DFT results

MACE-MPA-0 (machine-learned potential) run on HfNb3N4 (space group P-6m2) finished: elastic constant C44 = 179.9 GPa
Stillinger-Weber (force field) run on Cd₇S₃Se₂Te₂ (space group Imm2) finished: cell volume per atom = 28 Å^3/atom
SevenNet-0 (machine-learned potential) run on Sn₂GeSi₄ (space group R3m), -0.5% biaxial strain in the (0001) plane finished: cell volume per atom = 24 Å^3/atom
PBEsol run on Co₃Cu₂ (space group P-3m1), +3.6% uniaxial strain along [0001], other dimensions held finished: magnetic moment = 0.9 Bohr magnetons per atom
PBE+D3(BJ) run on In4PAs3 (space group R3m), +4.5% biaxial strain in the (0001) plane finished: E_strained − E_unstrained = 37.92 meV atom⁻¹, mean in-plane stress σ∥ (positive = tensile) = 4.423 GPa
PET-OMat-S (machine-learned potential) run on LiInB₂C₂ (space group P-3m1) finished: elastic constant C11 = 517.5 GPa, elastic constant C12 = 142.0 GPa, elastic constant C13 = 17.14 GPa, elastic constant C33 = 168.0 GPa, elastic constant C44 = -40.38 GPa
PBEsol run on PdCd₃ (space group Pm-3m) finished: K0 = 103 GPa
PBE+D3(BJ) run on Ga₂Al₂PAs₃ (space group Cm) finished: E_f = -0.4 eV atom⁻¹